{"formula": "CdSnGe2O4", "sg": "Cm", "xc": "rev-vdW-DF2", "formation enthalpy [eV per atom]": -1.2}
{"formula": "La5ScO9", "sg": "R3", "xc": "PBEsol", "cell volume per atom [A^3/atom]": 15}
{"formula": "Mn6IrFeN2", "sg": "Fm-3m", "xc": "PBE", "remark": "doubtful", "max. atomic spin moment ms [μB]": 2.874}
{"formula": "ordered Ta0.75Nb0.25C", "sg": "C2/m", "case": "+3% biaxial strain in the (001) plane", "xc": "PBEsol", "electronic density of states near the Fermi level (within about 0.2 eV) [states/eV per atom]": 0.347, "E_strain [meV/atom]": 41.18, "mean in-plane normal stress in the tension-positive convention [GPa]": 19.12}
{"formula": "GaAl2PAs2", "sg": "Imm2", "case": "on the lattice of InAl2PAs2", "xc": "SCAN", "calculated minimum direct band gap [eV]": 1.411}
{"formula": "Tm3Co3Hg8Ga", "sg": "P4/mmm", "xc": "PBE", "lattice parameter along the a axis [Å]": 6.771, "lattice constant c [Å]": 6.747}
{"formula": "hcp Mg", "xc": "PBE", "electronic density of states near the Fermi level (within about 0.2 eV) [states/eV per atom]": 0.432, "Drude plasma energy ħω_p averaged over directions [eV]": 7.715, "ab-plane unscreened plasma frequency [eV]": 7.539, "intraband plasma frequency ωp (E ∥ c) [eV]": 8.055, "bulk resistivity × MFP, directional mean [10⁻¹⁶ Ω m²]": 9.527, "ρλ perpendicular to the c-axis [10⁻¹⁶ Ω m²]": 9.791}
{"formula": "SiSbAsO7", "sg": "P63", "case": "at 10 GPa", "xc": "rev-vdW-DF2", "harmonic average of the effective mass of holes over crystal directions [m₀]": 1.738}